DFT results

orthorhombic Rh2ZnGa (Pmma) / r²SCAN / 450 nm reflectance 50 % / 550 nm reflectance 51 % / 633 nm reflectance 49 % / 650 nm reflectance 49 %
K2Na3Pb (R-3m) / r²SCAN / 450 nm reflectance 58 % / 550 nm reflectance 64 % / 633 nm reflectance 63 % / 650 nm reflectance 63 %
hexagonal TiNbInC (P-6m2) / r²SCAN / 450 nm reflectance 50 % / 550 nm reflectance 49 % / 633 nm reflectance 46 % / 650 nm reflectance 47 %
rock-salt TbAs / r²SCAN / 450 nm reflectance 35 % / 550 nm reflectance 35 % / 633 nm reflectance 36 % / 650 nm reflectance 37 %
Sc6CO2N2 (C2/m) / r²SCAN / 450 nm reflectance 27 % / 550 nm reflectance 27 % / 633 nm reflectance 33 % / 650 nm reflectance 35 %
tetragonal MgIr3Al2 (P4/mmm) / r²SCAN / 450 nm reflectance 44 % / 550 nm reflectance 45 % / 633 nm reflectance 44 % / 650 nm reflectance 44 %
trigonal CaLaN (P3m1) / r2SCAN+rVV10 / 450 nm reflectance 16 % / 550 nm reflectance 25 % / 633 nm reflectance 36 % / 650 nm reflectance 38 %
CoNi4Pd3 (I4/mmm) / r²SCAN / 450 nm reflectance 67 % / 550 nm reflectance 71 % / 633 nm reflectance 73 % / 650 nm reflectance 74 %
orthorhombic Zn13Ga3 (Amm2) / r²SCAN / 450 nm reflectance 61 % / 550 nm reflectance 57 % / 633 nm reflectance 56 % / 650 nm reflectance 57 %
tetragonal MgHf2Cu2 (P4/mbm) / r²SCAN / 450 nm reflectance 54 % / 550 nm reflectance 55 % / 633 nm reflectance 59 % / 650 nm reflectance 60 %
Nb12PtSn3 (Pmmm) / r²SCAN / 450 nm reflectance 57 % / 550 nm reflectance 61 % / 633 nm reflectance 64 % / 650 nm reflectance 64 %
orthorhombic Ni5GaB2 (Immm) / r²SCAN / 450 nm reflectance 48 % / 550 nm reflectance 53 % / 633 nm reflectance 60 % / 650 nm reflectance 62 %
trigonal HfNb2C3 (P-3m1) / r²SCAN / 450 nm reflectance 33 % / 550 nm reflectance 31 % / 633 nm reflectance 41 % / 650 nm reflectance 44 %
MgGa (Pmma) / r²SCAN / 450 nm reflectance 69 % / 550 nm reflectance 84 % / 633 nm reflectance 84 % / 650 nm reflectance 86 %
YCuAu4Ga2 (R-3m) / r²SCAN / 450 nm reflectance 55 % / 550 nm reflectance 61 % / 633 nm reflectance 76 % / 650 nm reflectance 78 %
tetragonal CrGa2 (P4/mmm) / r²SCAN / 450 nm reflectance 55 % / 550 nm reflectance 49 % / 633 nm reflectance 46 % / 650 nm reflectance 44 %
tetragonal Tl4SnSe3 (I4/mcm) / r2SCAN+rVV10 / 450 nm reflectance 54 % / 550 nm reflectance 50 % / 633 nm reflectance 48 % / 650 nm reflectance 48 %
orthorhombic PtZn2Al6 (Immm) / r²SCAN / 450 nm reflectance 64 % / 550 nm reflectance 48 % / 633 nm reflectance 38 % / 650 nm reflectance 36 %
tetragonal La4Pt (I4/m) / r²SCAN / 450 nm reflectance 59 % / 550 nm reflectance 64 % / 633 nm reflectance 65 % / 650 nm reflectance 65 %
hexagonal V2RuN (P63/mmc) / r²SCAN / 450 nm reflectance 69 % / 550 nm reflectance 67 % / 633 nm reflectance 65 % / 650 nm reflectance 66 %
orthorhombic BaMg2Al (Cmcm) / r²SCAN / 450 nm reflectance 64 % / 550 nm reflectance 62 % / 633 nm reflectance 59 % / 650 nm reflectance 59 %
Cr4GaAl (P4/mmm) / r²SCAN / 450 nm reflectance 52 % / 550 nm reflectance 52 % / 633 nm reflectance 49 % / 650 nm reflectance 49 %
orthorhombic CaPdSn4 (Cmmm) / r²SCAN / 450 nm reflectance 58 % / 550 nm reflectance 68 % / 633 nm reflectance 69 % / 650 nm reflectance 70 %
Y3Ni2AuIn3 (P-62m) / r²SCAN / 450 nm reflectance 54 % / 550 nm reflectance 53 % / 633 nm reflectance 56 % / 650 nm reflectance 54 %